First-principles data

Bi3Sb in R3m, #160 was studied in rev-vdW-DF2, where its magnetic moment per atom equals 0.00 Bohr magnetons per atom.
Within DFT (PBEsol), Ni4Be5Si2(0001) surface in P-3m1, #164 (spin-paired calculation) is found to have a work function Φ of 4.69 eV.
Within DFT (PBEsol), Nb5N6 in P6_3/mcm, #193 (wavelength: 633, thickness: 10) is found to have a minimum plasma energy over polarizations of 2.71 eV, an intermediate-to-maximum principal plasma frequency ratio of 0.83, an optical reflectivity at a wavelength of 633 nm of 51 %, a Q_LSP (−ε′/ε″) at 633 nm of 0.00, a lightness in CIE L*a*b* colour space of 76 and an a* value of -2.
Within Boltzmann equation in PET-OMat, on a structure that the potential relaxed and DFT didn't, Cs2Ni2(SeO4)3 in P213 (temperature: 300) (remark: without scattering by spins) is found to have an orientationally averaged κ_ph at T = 300 K from the BTE with MLIP force constants of 0.77 W/(m K), a largest principal value of the lattice thermal conductivity tensor at 300 K (machine learning interatomic potential, phonon BTE) of 0.77 W/(m K), a lowest principal lattice thermal conductivity (LTC) at 300 K from a phonon BTE calculation with a machine learning potential (MLP) of 0.77 W/(m K), a lattice thermal conductivity anisotropy ratio κ_max/κ_min at 300 K (BTE, machine-learned potential) of 1.00, a Tr(κ_L)/3 of the isotope-pure crystal at 300 K from the phonon Boltzmann equation with an ML interatomic potential of 0.77 W/(m K) and a lattice thermal conductivity along the a axis at 300 K from the Boltzmann transport equation with a machine learning interatomic potential of 0.77 W/(m K).
Within r2SCAN meta-GGA, La4Ti2W7O27 in P321 is found to have a computed band gap of 0.00 eV.
K2Na2BeP2 in C2/m, #12 (temperature: 300) was studied in HSE06 hybrid DFT, where its lattice thermal conductivity along the most conductive direction at 300 K from the Boltzmann transport equation with HSE06 equals 2.08 W/(m K), its average isotopically pure lattice thermal conductivity at 300 K (BTE, HSE06) equals 1.79 W/(m K), its 4-phonon scattering normalised by total scattering for heat-transporting modes at 300 K (phonon Boltzmann equation, HSE06 hybrid DFT) equals 11.0 %, its phonon mean free path at 50% cumulative lattice thermal conductivity at 300 K (BTE, HSE06) equals 16.1 nm, its 300 K lattice thermal conductivity (LTC) along a from the Peierls–Boltzmann equation using HSE06 equals 1.49 W/(m K) and its κ_lat along the b axis at 300 K from the phonon Boltzmann equation in HSE06 equals 2.08 W/(m K).
Within anisotropic Eliashberg theory in r²SCAN, NiGe2 in Fm-3m, #225 (spin-orbit: if heavy) is found to have an anisotropic Eliashberg T_c (r2SCAN, with any spin-orbit correction) of 0.4 K.
PbInSeI in Pmmn, #59 was studied in HSE06 hybrid DFT, where its computed direct band gap equals 1.41 eV and its computed band gap in the presence of spin-orbit coupling equals 0.86 eV.
Ti6Si2B in P-62m, #189 was studied in r2SCAN meta-GGA, where its phonon-limited electrical resistivity at 300 K in the lowest-resistivity direction equals 13.11 μΩ cm, its resistivity anisotropy ρ_max/ρ_min equals 4.97, its r2SCAN electron-phonon resistivity at 77 K in the Ziman approximation equals 2.31 μΩ cm, its temperature coefficient of the phonon-limited resistivity at 300 K in r2SCAN equals 0.414 % per K, its electron transport lifetime τ_tr at 300 K (Drude model, r2SCAN) equals 19.5 fs and its Drude plasma frequency calculated with r2SCAN equals 2.99 eV.
Within r²SCAN+rVV10, AlGe2Te in P-3m1, #164 is found to have a cell volume per atom of 26.7 Å^3/atom.
BeB2C2 in Pmmn, #59 was studied in r2SCAN meta-GGA, where its theoretical density equals 2.33 g/cm^3, its decomposition energy (negative if stable) equals 12 meV per atom and its cohesive energy equals 6.43 eV per atom.
MnCo3 in Cmmm, #65 was studied in r2SCAN meta-GGA, where its elastic shear modulus equals 110 GPa and its Young's modulus equals 275 GPa.
Within Boltzmann equation in r²SCAN+U, Co2O3 in R-3c (temperature: 300) is found to have a mean phonon thermal conductivity κ_ph at 300 K calculated using r2SCAN with a Hubbard U correction of 103.0 W/(m K), a lattice thermal conductivity along the least conductive direction at 300 K (BTE, r2SCAN+U) of 96.74 W/(m K), a κ_L,max/κ_L,min at 300 K from the r²SCAN+U phonon BTE of 1.19, a mean relative phonon linewidth at 300 K (BTE, r2SCAN+U) of 0.26 % and a proportion of κ_lat due to intermode phonon tunnelling at 300 K (Boltzmann transport, r²SCAN+U) of 0.17 %.
Pb4Sn2SbAsO13 in C2, #5 (temperature: 300) was studied in r2SCAN meta-GGA, where its lattice thermal conductivity κ_L in the c direction at 300 K from the phonon BTE with the r2SCAN functional equals 1.41 W/(m K).
Within r2SCAN meta-GGA, K2Ag3S2I in R-3m, #166 is found to have a theoretical density of 3.86 g/cm^3, a decomposition energy (negative if stable) of 40 meV per atom and a cohesive energy of 2.95 eV per atom.
Ba6Gd2Te3O18 in I4/mmm, #139 was studied in HSE06 hybrid DFT, where its computed direct band gap equals 4.82 eV.